Computed values

SiHF2* → SiF2* + H* on Mo(321); RPBE//rev-vdW-DF2 (remark: not checked against measurements); surface reaction energy ΔE, each adsorbate in its own cell -0.30 eV
amorphous Si3N4, surface groups: 4.3 NH2/nm² + 4.3 NH/nm², reaction N-H* + MoO2Cl2 → N-MoO2Cl* + HCl at a full inhibitor layer of 1,2-ethanedithiol (bound by ethanedithiol + NH2* → C2H5S2* + NH3; 3.4 per nm²), less one molecule per cell,, 1.16 nm² cell; r2SCAN+rVV10 (remark: not checked against measurements; its edge-sharing tetrahedra may be unusually reactive; one patch of a glass that a learned potential made; the reference layer relaxed to a lower form; the slab has a lower form); ΔE_rxn (separated reactants → adsorbed products) -0.30 eV; reaction energy between isolated reactants and isolated products 0.06 eV
amorphous Al2O3 with 7.2 OH per nm², reaction [C5H7O2]* + Mo(cht)(CO)3 → [C5H7O2]Mo(cht)(CO)2* + CO (Mo(cht)(CO)3 = tricarbonyl(cycloheptatriene)molybdenum) at a full inhibitor layer of acetylacetone (enol) (bound by Hacac + OH* → C5H7O2* + H2O; 3.6 per nm²), less one molecule per cell,, 1.11 nm² cell; rev-vdW-DF2//r2SCAN+rVV10 (remark: not checked against measurements; one patch of a glass that a learned potential made; the slab has a lower form); ΔE_rxn (separated reactants → adsorbed products) 0.59 eV; reaction energy between isolated reactants and isolated products 0.85 eV
RuCl4* + AlH3* → AlH3Cl* + RuCl3* on RuAl(100) (Al termination); RPBE//rev-vdW-DF2 (remark: this method puts whole depositions too far uphill; a bond is so stretched that an adsorbate may be little more than its pieces); surface reaction energy ΔE, each adsorbate in its own cell -0.78 eV